BiMg2Na3O6 [No. 12], point defect Rb_Na (site 1 of 2), 1 in 12 / HSE06 hybrid DFT / calculated HOMO-LUMO gap: 3.581 eV
InSb3S6 [No. 36], nanosheet, 2 layers / TASK / hole effective mass (harmonic mean over directions): 1.071 m0
GaCu2Hf2 [No. 127], point defect Ge_Ga, 1 in 6 / PET-OMAD-S (machine-learned potential) / substitutional energy: -0.1 eV
Ga6AlSb7 [R3], neutral Sb vacancy (site 3 of 3), 28-atom cell, from the pure elements / DFT (PBEsol) / energy of formation: 2.9 eV
CoCaBaN2 [No. 12], point defect S_N (5-fold site), 25% S / MS1 / electronic DOS in a window of about ±0.4 eV centered on the Fermi energy: 0.202 states/eV per atom / spin polarization near the Fermi level: 10.13 % / net spin magnetisation per cell: 2.999 Bohr magnetons / maximum spin magnetic moment on a single atom: 1.076 Bohr magnetons
Mg3ScPt12 [P4/mmm], neutral Mg-on-Pt antisite (site 5 of 5), 32-atom cell, from the pure elements / optB88-vdW (remark: doubtful: it includes the strain energy of another functional's geometry) / energy of formation: -1.1 eV
L12 CrPt3 [Pm-3m], Bi substituting for Cr, 1 in 8 / r2SCAN meta-GGA (remark: doubtful) / net spin magnetisation per cell: 22.49 Bohr magnetons
CuAl2-type NiTa2, point defect Pt_Ni, 1 in 8 / DFT (PBEsol) / electronic DOS in a window of about ±0.4 eV centered on the Fermi energy: 0.888 states/eV per atom